Computed values

an SnS-type monolayer of GeS, at -2% strain along the zigzag axis with the other axis held, uniform polarization reversal at fixed lattice by r2SCAN+rVV10 (remark: not checked against measurements; the gap closes away from the polar form, so it's sensitive to the k-mesh) → switching barrier 622.98 meV per 4-atom cell
ML SnTe (structure type: SnS), +1% equibiaxial strain, uniform 180° polarization switching, no cell relaxation by HSE06 on r2SCAN+rVV10 geometries (remark: not checked against measurements; not at this method's own saddle) → switching barrier 16.91 meV per 4-atom cell
single-layer SnS with the SnS structure, uniform polarization reversal at fixed lattice by HSE06 on r2SCAN+rVV10 geometries (remark: not checked against measurements; not at this method's own saddle) → switching barrier 88.84 meV per 4-atom cell
ML SnSe (structure type: SnS), -4% equibiaxial strain, uniform 180° polarization switching, no cell relaxation by r2SCAN meta-GGA (remark: not checked against measurements) → switching barrier 49.20 meV per 4-atom cell
ML GeSe (structure type: SnS), uniform polarization reversal at fixed lattice by DFT (PBEsol) (remark: not checked against measurements) → switching barrier 23.16 meV per 4-atom cell